the gas-phase dissociation ZnH(NEt2) → Zn(NEt2) + H was studied in PBE0-D3(BJ)//ωB97X-D3(BJ) (remark: not checked against measurements), where its bond dissociation energy (BDE) at 0 K equals 3.38 eV.
antiperovskite Sc3InC (r2SCAN-optimized geometry) was studied in HSE06 hybrid DFT (remark: its Fermi surface is small, so slight doping could change this greatly), where its resistivity–mean free path product, constant-λ approximation equals 220 ×10⁻¹⁶ Ω m².